Within r²SCAN, TmHf3Ni4 in Pm is found to have a cell volume per atom of 16.5 Å³ per atom.

TaInS<sub>3</sub>I in Pc, #7 was studied in r²SCAN+rVV10, where its heat of formation equals -0.90 eV per atom.

Pr<sub>3</sub>Si<sub>2</sub>O<sub>8</sub>Cl in C2/c, #15 was studied in r²SCAN, where its cell volume per atom equals 14.4 Å³ per atom.

Within PBE, MnB4 in Pnnm is found to have a largest atomic magnetic moment of 0.58 Bohr magnetons, a saturation magnetization of 0.00 T, an abs(P(E<sub>F</sub>)) of 0.0 % and an energy of the lowest non-ferromagnetic order relative to the ferromagnetic state of -6 meV per magnetic atom.

Within PBE, ScTa2B2O in Cmmm is found to have a heat of formation of -1.28 eV per atom.

Within PBE, Be4AlBN2 in R-3m is found to have a cell volume per atom of 7.6 Å³ per atom.

Within PBE, CrFe4Si3 in Im-3m is found to have a cell volume per atom of 10.7 Å³ per atom.

CoWGe in Pnma, #62 was studied in r²SCAN, where its largest atomic magnetic moment equals 0.52 Bohr magnetons, its saturation magnetization equals 0.13 T, its abs(P(E<sub>F</sub>)) equals 2 % and its energy of the lowest non-ferromagnetic order relative to the ferromagnetic state equals 0.0 meV per magnetic atom.

Within r²SCAN+rVV10, Ba2Pt3O8 in C2/m is found to have a magnetic moment of 0.00 μ_B/atom.

LiLu3O5 in C2 was studied in HSE06, where its heat of formation equals -3.34 eV per atom.

Within PBE, C15 Ni<sub>2</sub>Ca in Fd-3m, #227 (compare: elements) is found to have an equilibrium volume V<sub>0</sub> (GGA-PBE) of 15.53 Å³ per atom, an energy of formation calculated with the PBE functional of -0.191 eV per atom and a highest PBE-calculated magnetic moment on any atom of 0.00 Bohr magnetons.

Within r²SCAN, AuEu<sub>3</sub>O<sub>6</sub> in P-1, #2 is found to have a largest atomic magnetic moment of 5.99 Bohr magnetons, a saturation magnetization of 1.47 T and an energy of the lowest non-ferromagnetic order relative to the ferromagnetic state of 4 meV per magnetic atom.

Tl4AgInTe4 in I222 was studied in r²SCAN+rVV10, where its heat of formation equals -0.30 eV per atom.

Within r²SCAN, Os<sub>3</sub>Ni<sub>2</sub>Ti<sub>3</sub>Hf<sub>2</sub> in Cmcm, #63 is found to have a cell volume per atom of 15.4 Å³ per atom.

Within r²SCAN+rVV10, MnNaAs in P4/nmm, #129 is found to have a ρ of 4.20 g/cm³ and a cohesion energy of 3.22 eV per atom. When MnNaAs (P4/nmm) is measured, the density is 4.09 g/cm³ (Cu2Sb type, measured density).

TlC<sub>3</sub>F in R-3m, #166 was studied in r²SCAN+rVV10, where its modulus of elasticity in shear equals 40 GPa and its modulus of elasticity in tension equals 99 GPa.

GaBi<sub>3</sub>PoTe<sub>4</sub> in P3m1, #156 was studied in r²SCAN+D4, where its magnetic moment equals 0.00 μ_B/atom.

Ti<sub>3</sub>MnN<sub>4</sub> in R-3m, #166 was studied in r²SCAN, where its heat of formation equals -1.58 eV per atom.

CoNi4Zn2Al3 in P4/mmm was studied in r²SCAN, where its largest atomic magnetic moment equals 0.61 Bohr magnetons, its saturation magnetization equals 0.00 T, its abs(P(E<sub>F</sub>)) equals 0.0 % and its energy of the lowest non-ferromagnetic order relative to the ferromagnetic state equals -9 meV per magnetic atom.

Within r²SCAN+rVV10, AlInF<sub>4</sub> in P4/mbm, #127 is found to have a cell volume per atom of 13.4 Å³ per atom.

Within r²SCAN, NiSc<sub>3</sub>C<sub>4</sub> in Immm, #71 is found to have a modulus of elasticity in shear of 132 GPa and a modulus of elasticity in tension of 320 GPa.

Within r²SCANh, BeZnMg<sub>2</sub>Se<sub>4</sub> in I-4, #82 is found to have a magnetic moment of 0.00 μ_B/atom.

Within r²SCAN, Mn<sub>4</sub>LuSrP<sub>4</sub> in P4/mmm, #123 is found to have a largest atomic magnetic moment of 3.20 Bohr magnetons, a saturation magnetization of 0.00 T, an abs(P(E<sub>F</sub>)) of 0.0 % and an energy of the lowest non-ferromagnetic order relative to the ferromagnetic state of -82 meV per magnetic atom.

Within r²SCANh, Sn<sub>2</sub>Ca<sub>2</sub>Ge<sub>3</sub>O<sub>12</sub> in I4<sub>1</sub>/acd, #142 is found to have a magnetic moment of 0.00 μ_B/atom.